Ti2TaWMo2Co2 in Pmm2, #25, superlattice, 1/1 stacking / DFT-PBEsol / mean distance from Ta to its 14 nearest neighbours 2.849 Å
TaTiNbMo3 in P2/c, #13, superlattice, 2/2 stacking / DFT (r2SCAN) / mean distance from Ta to its 14 nearest neighbours 2.974 Å / mean distance from Ti to its 14 nearest neighbours 2.972 Å